Calculated properties

Rh(111) with adsorbed NH$_{2}$NH / rev-vdW-DF2 / nearest-neighbour N_ads–Rh_surf distance: 2.07 Å / intra-adsorbate N–H bond length: 1.03 Å / nitrogen–nitrogen bond length in the adsorbate: 1.45 Å